Computed values

According to mBEEF, In3Ga5As8 (space group R3m) (remark: doubtful: the gap is so narrow that the bands may be crossed or inverted) has a calculated direct gap E_g,dir of 0.122 eV.
At the r2SCANh level, NaLi2YP2 (space group P-3m1) (at the lattice parameters of NaLi2AcP2) shows a calculated direct gap E_g,dir of 2.203 eV.
At the DD-r2SCANH level, LuGaCl6 (space group C2) (at the lattice parameters of InGaCl6) shows a calculated direct gap E_g,dir of 6.728 eV and a median optical transition energy of 12.23 eV.
At the PBE0 level, Au2InAlSSe3 (space group P1) shows a calculated direct gap E_g,dir of 3.403 eV and a median optical transition energy of 6.636 eV.
According to DFT-r2SCAN, CdZnSi2O6 (space group P3m1) has a calculated direct gap E_g,dir of 0.741 eV.
According to DFT (LDA), wurtzite MgSe has a calculated direct gap E_g,dir of 2.399 eV. When MgSe (zincblende, F-43m) is measured, the band gap is 4.0 eV.
According to MS-B86bl, BiCoO3 (space group R3m) has a calculated direct gap E_g,dir of 0.756 eV.
According to HLE17, MgZn4SeTe4 (space group R3m) has a calculated direct gap E_g,dir of 1.524 eV.